gas-phase dissociative electron attachment e⁻ + NiCl2(NHMe2) → NiCl2⁻ + HNMe2
functional: r²SCAN-D4//ωB97X-D3(BJ)
remark: not checked against measurements
0 K thermochemical threshold energy: -1.21 eV

gas-phase negative ion formation via e⁻ + CFClI → CClI⁻ + F
functional: B2GP-PLYP-D3(BJ)//ωB97X-D3(BJ)
remark: not checked against measurements
0 K thermochemical threshold energy: 2.30 eV

the gas-phase ion-pair formation e⁻ + SiF2(NiPr2) → SiF2⁻ + NiPr2⁺ (rearranged) + e⁻
functional: r²SCAN-D4//ωB97X-D3(BJ)
remark: not checked against measurements
0 K thermochemical threshold energy: 6.87 eV

gas-phase dissociative ionization e⁻ + SiMe2(SH) → SiMe(SH)⁺ + CH3 + 2 e⁻
functional: PBE0-D3(BJ)//ωB97X-D3(BJ)
remark: not checked against measurements
0 K thermochemical threshold energy: 10.41 eV